Computed values

With r2SCAN+rVV10, we obtain for anatase TiO2 with 1 In for Ti and 1 Ta for Ti in 16 formula units (lowest arrangement found, stress-free, space group Pm) (remark: not checked against measurements) a shortest lattice constant of 3.790 Å, a middle lattice constant of 3.800 Å, a longest lattice constant of 9.684 Å, a volume per formula unit of 34.87 Å³ and a largest displacement from an ideal site of 0.20 Å. Calculations on TiO2:Zn,Sb (α-PbO2 type, 4 Zn_Ti + 8 Sb_Ti per 12 f.u.) (most stable ordering identified (P-1), optimized at zero stress) with r2SCAN+rVV10 (remark: not checked against measurements; the α-PbO2-type cell's phonons weren't tested) yield a shortest lattice constant of 4.648 Å, a middle lattice constant of 5.115 Å, a longest lattice constant of 5.663 Å, a volume per formula unit of 33.64 Å³ and a largest displacement from an ideal site of 0.21 Å.